DFT results

amorphous SiO2 with 4.1 OH per nm², band of the rock of CH3 bonded to Si (mixed with the antisymmetric Si-C stretch of CH3 bonded to Si; the 3rd highest in wavenumber of 3 such; one mode per cell) at the reacting site before the step O-H* + O-SiMe2(NMe2)* → (O)2SiMe2* + HNMe2 (earlier: SiMe2(NMe2)2 binds at O-H and loses NMe2 as HNMe2), 1.5 nm² cell by rev-vdW-DF2 (remark: not checked against measurements; one small patch, and a learned potential made the glass) → infrared intensity (per cell, field normal to the surface) 0.0 km/mol
AlN(0001), with NH2 on three in four of the top Al atoms and NH3 on the rest, band of the torsion of NH2 bonded to Al (mixed with the wag of NH2 bonded to Al; the higher in wavenumber of 2 such; one mode per cell), 1.0 nm² cell by rev-vdW-DF2 (remark: not checked against measurements; the slab has an unscreened polarization field) → infrared intensity (per cell, field normal to the surface) 0.0 km/mol
NH₂/NH-terminated amorphous Si₃N₄ (4.3 NH₂/nm², 4.3 NH/nm²), band of the antisymmetric N-H stretch of NH2 bonded to Si (the lower in wavenumber of 2 such; 2 modes per cell), simulation cell of 1.2 nm² by rev-vdW-DF2 (remark: not checked against measurements; one small patch, and a learned potential made the glass) → infrared intensity (per cell, field normal to the surface) 3.1 km/mol
clean, 2×1-reconstructed (001) face of silicon, band of the symmetric Si-H stretch of SiH2 bonded to Ge and Si (mixed with the Si-H stretch of SiH3 bonded to Si; one mode per cell) at the reacting site after the step Si2H6(g) → Si2H5* + H* (at neighbouring atoms of two dimers in one row (bare Si and bare Ge)), simulation cell of 2.4 nm² by rev-vdW-DF2 (remark: not checked against measurements; the product may have lower forms) → infrared intensity (per cell, field normal to the surface) 5.5 km/mol
hydroxylated monoclinic HfO2(-111), with 2.3 terminal OH and 2.3 bridging OH per nm², band of the O-C stretch of C bonded to Mo and O (the lower in wavenumber of 2 such; one mode per cell) at the reacting site after the step Mo(CO)6 → Mo(CO)5* + CO, 1.3 nm² cell by PBEsol (remark: not checked against measurements; the product may have lower forms) → infrared intensity (per cell, field normal to the surface) 7.9 km/mol
hydroxyl-terminated α-Al₂O₃(0001) (15.3 μ-OH/nm²), band of the O-H stretch of OH bonded to two Al (the higher in wavenumber of 2 such; 2 modes per cell) at the reacting site before the step O-H* + O-HfCl3* → (O)2HfCl2* + HCl (earlier: HfCl4 binds at O-H and loses Cl as HCl), simulation cell of 1.4 nm² by rev-vdW-DF2 (remark: not checked against measurements) → infrared intensity (per cell, field normal to the surface) 25 km/mol
GaN(0001) with OH and H₂O coadsorbed in a 3:1 ratio and occupying all top-layer Ga sites, band of the bend of OH bonded to Ga (the lower in wavenumber of 2 such; 2 modes per cell), simulation cell of 1.0 nm² by PBEsol (remark: not checked against measurements; the slab has an unscreened polarization field) → infrared intensity (per cell, field normal to the surface) 24 km/mol